elementary step SiH3N(CH3)2* → N(CH3)2* + SiH3* on Ti5Si3(0001) with mixed Si/Ti termination | r²SCAN+rVV10//rev-vdW-DF2 (remark: not checked against measurements; run without spin, with rev-vdW-DF2's change with spin added; the program warned about an electronic state) | reaction energy (each species adsorbed separately) -0.51 eV
gas-phase reaction Rh(CH3O)2F4 + CH3OH → Rh(CH3O)3F3 + HF | ωB97X-D3(BJ) | Rh-F distance (reacting bond in the first reactant) 1.87 Å | Rh-F Mayer bond order (reacting bond in the first reactant) 0.77 | Hirshfeld charge on the Rh in the first reactant 0.76 e | H-O distance (reacting bond in the second reactant) 0.96 Å | H-O Mayer bond order (reacting bond in the second reactant) 0.98
amorphous In-Ga-Zn-O (In:Ga:Zn = 1:2:1), Ga atom (bonded to 4 O; to 5 O without the defect; 2.10 Å from the defect) at an O vacancy (charge +2; the missing O was bonded to 2 Ga and 2 Zn; nearest metals Ga at 2.1 Å, Zn at 2.2 Å, Zn at 2.5 Å, Ga at 2.6 Å and Ga at 3.4 Å) | HSE06 on r²SCAN geometries (remark: such values missed their lab check; a learned potential made the glass) | quadrupole coupling C_Q of ⁷¹Ga 23.0 MHz
HfZrO4 (space group Pc), Rh on Hf's site, polar orthorhombic phase, Hf and Zr in alternate (001) planes, charge 0, spin 1/2, about C1 symmetry, nucleus: O with 1 Rh at 1.94 Å and 2 Zr at 2.06 to 2.21 Å, 1.94 Å from the atom with the most spin | HSE06 | net p spin on the atom (in its PAW sphere) 0.050 electrons
beta-Si3N4 (space group P63/m), Hf on Si's site next to O on N's site, charge 0, spin 1/2, on the N site with 3 Si at a mean 1.73 Å, about Cs symmetry, nucleus: Si with 4 N at 1.68 to 1.76 Å, 2.95 Å from the atom with the most spin, mean of 2 alike | HSE06 (remark: this charge is never the stable one; the isotropic part lacks core polarization) | isotropic ²⁹Si hyperfine coupling a -4.79 MHz | axial ²⁹Si hyperfine coupling b (A∥ = a + 2b) -3.50 MHz
unsupported (001) nanosheet comprising 6 cationic layers of orthorhombic Pca21-ZrO2, polar axis ∥ c, 1×2 cell (53 Å²), F⁻ added on the (+) face and O→F substitution on the (−) face, 3 each per cell | one-shot HSE06 on r²SCAN+rVV10 orbitals and geometries (remark: not checked against measurements; includes the effect of the field from its faces' net charge; it may have no barrier to the lower form; rough, as the bare film leaves this phase; only metastable) | energy change from the bare film (per pair of charges put on the faces, taking up HF and giving off H2O, negative if favorable) -1.993 eV
WF6 adsorption complex on graphite(0001), molecular adsorbate, areal density 0.77 nm⁻² | rev-vdW-DF2//r²SCAN+rVV10 (remark: not checked against measurements) | adsorption energy (negative if bound) -0.35 eV
O diffusion along the Σ7 (321)[-111] symmetric tilt grain boundary in bcc Mo | PBEsol (remark: the same calculation in r2SCAN missed its lab check) | segregation energy from its most stable site in bulk Mo (negative if bound) -2.36 eV
product complex of the gas-phase ligand exchange Rh(acac)(cod) + AlH(CH3)2 → RhH(cod) + Al(acac)(CH3)2, singlet; acac: acetylacetonate, cod: 1,5-cyclooctadiene | PBE0-D3(BJ)//ωB97X-D3(BJ) (remark: not checked against measurements) | enthalpy at 298 K relative to the separated reactants -222.7 kJ/mol
Ge4Se3S (space group P-1), Sn on S's site, an ordered alloy | DD-RSH-CAM (remark: a lower state may be missing; a charge may not be stable) | transition level above valence band (0/-1) 0.80 eV | transition level below conduction band (0/-1) 0.62 eV | transition level above valence band (-1/-2) 0.86 eV | transition level below conduction band (-1/-2) 0.56 eV
AlN, Y–Zn defect pair (Y_Al–Zn_Al), Q = 0, S = 1/2, point group ~Cs | HSE06 | net spin on all the Al atoms 0.00 electrons | net spin on all the N atoms 0.94 electrons | net spin on all the Y atoms 0.03 electrons | net spin on all the Zn atoms 0.03 electrons
amorphous ternary oxide containing gallium and zinc in a mole ratio of 1 to 1, Ga atom (bonded to 4 O; 3.70 Å from the defect) at interstitial H (charge -1; as H on metal; nearest metals Zn at 1.6 Å, Zn at 1.7 Å, Ga at 3.2 Å, Ga at 3.2 Å and Ga at 3.5 Å) | LAK on r²SCAN geometries (remark: such values missed their lab check; a learned potential made the glass; usually not the lowest form at this charge; includes a lasting rearrangement of the glass) | quadrupole coupling C_Q of ⁷¹Ga 5.8 MHz
wurtzite ZnO, clean (10-10) surface, ordered monolayer of the carboxylic acid C7H6O2 (R-COOH → RCOO* + H*, R = phenyl, H* on a surface anion), molecular coverage 3.98 nm⁻², 2 per periodic cell | rev-vdW-DF2 (remark: this kind of calculation missed its lab check) | monolayer thickness (from the uncoated surface's top atom to the molecules', not counting H) 6.0 Å
missing O atom near the interface of amorphous La2O3 with amorphous SiO2, at a depth of 1.5 Å in amorphous SiO2 from interface 2, with 1 La and 2 Si nearest neighbors | HISS (remark: one site in one model; shallow levels aren't counted; includes a wider rearrangement of the stack) | stable charge with the Fermi level at the VBM of amorphous La2O3 2 e | stable charge with the Fermi level at the CBM of amorphous La2O3 0.00 e
one Br atom on free-standing graphene with a four-atom hole (one C and its three neighbours) | transition-state theory on RPBE-D3(0) on r²SCAN+rVV10 geometries (remark: not checked against measurements; bonds of the sheet break open; rough, by a factor of ten or more; no tunnelling) | log10 of the rate of crossing the barrier through the sheet in s⁻¹ (from where it lands, 25 °C) -19.2 | log10 of the rate of crossing the barrier through the sheet in s⁻¹ (from where it lands, 400 °C) -2.1
Rh(acac)3 adsorbed on Rh(111) precovered with 3.2 C2H5 per nm², 1.57 nm² cell, acac: acetylacetonate | optB88-vdW//rev-vdW-DF2 (remark: the same calculation in rev-vdW-DF2 missed its lab check on clean surfaces) | adsorption energy (negative if bound) -1.87 eV | change in adsorption energy from the clean surface (positive if weaker) 0.65 eV
GaAs (space group F-43m), ordered alloy with Sb on 1 of 8 As sites, neutral Ga8As7Sb cell of symmetry F-43m, in tension along [111], other stresses relaxed | r²SCAN | strain energy (at 15% tensile strain) 167.5 meV/atom | strain energy (at 16.2% tensile strain) 189.2 meV/atom | strain energy (at 17.5% tensile strain) 210.2 meV/atom
the third transition state in the aqueous cleavage of the Si-N bond of Si(CH3)2(NH2)-NHSiH3 (a cluster model of SiCN) by two HF, 3 further explicit waters, etchant at 1 mol/L, its parts already together, associative path; at this point: Si-N breaks | ωB97M-V/SMD//B3LYP-D4 | Si-N Wiberg bond order (bond to the leaving group) 0.17 | intrinsic atomic orbital charge on the central Si 1.70 e | intrinsic atomic orbital charge on the leaving N -1.00 e
the aqueous conversion of [Ti(C6H13NO3)(OH)2] (distorted octahedral, singlet, ligand bound by 2 alcohol O, 1 alcohol OH and 1 amine N, protonated at coordinated alcohol O) to [Ti(C6H12NO3)(OH)] (trigonal bipyramidal, singlet, ligand bound by 3 alcohol O and 1 amine N), balanced by liquid water; ligand, in any protonation state: triethanolamine | r²SCAN-D4/SMD//B3LYP-D4 with no outer waters (remark: not checked against measurements) | standard Gibbs energy change at 25 °C -16.9 kJ/mol
Mn substituting for Mo at the (114)[1-10] symmetric tilt grain boundary in C11b MoSi2, most stable site, one solute atom per 0.81 nm² | r²SCAN | shortest Mn-Si distance from the solute 2.38 Å | shortest Mn-Mo distance from the solute 3.06 Å | Bader charge of the Mn solute 0.20 e | Hirshfeld magnetic moment of the Mn solute 1.94 μB | Voronoi volume of the Mn solute 13.5 Å³
gas-phase protolysis SiH(N(CH3)2)3 + HBr → SiHBr(N(CH3)2)2 + HN(CH3)2 | ωB97M-V//ωB97X-D3(BJ) | reaction enthalpy at 298 K -35.0 kJ/mol | Gibbs energy of reaction at 100 °C and 1 bar -49.1 kJ/mol | Gibbs energy of reaction at 200 °C and 1 bar -52.8 kJ/mol | Gibbs energy of reaction at 300 °C and 1 bar -56.4 kJ/mol | Gibbs energy of reaction at 400 °C and 1 bar -59.9 kJ/mol
the product complex of the gas-phase ligand exchange TiH2F2 + SiH4 → TiH3F + SiH3F, singlet | r²SCAN-D4//ωB97X-D3(BJ) (remark: not checked against measurements) | enthalpy at 298 K relative to the separated reactants 57.2 kJ/mol
amorphous carbon hydrogenated to 36 at.% H (model composition C96H54), reaction C=C + NH3 → C(NH2)-CH of one molecule with one C=C bond, site-averaged over 3 representative bonds | r²SCAN on r²SCAN+rVV10 geometries (remark: the same calculation in r2SCAN+rVV10 missed its lab check on reaction energies; the glass is a bond-switching model) | reaction energy (from the free gas and the empty glass, negative if favourable) 1.39 eV
rhombohedral perovskite LaAlO3, N–Si defect pair (N_O–Si_Al), charge 0, atom: Al with 5 O at 1.91 to 1.94 Å and 1 N at 1.95 Å, 2.0 Å from the defect | PBEsol ΔSCF on r²SCAN geometries (remark: such values missed their lab check, which had only other elements) | core-level Al 2p binding-energy shift (relative to the perfect crystal) -0.22 eV